Calculated properties

- (001)-oriented scrutinyite-type tin dioxide surface, d_slab = 7.9 Å: GGA-PBEsol electron affinity 6.56 eV [observed: SnO2 (P42/mnm): electron affinity 5 eV]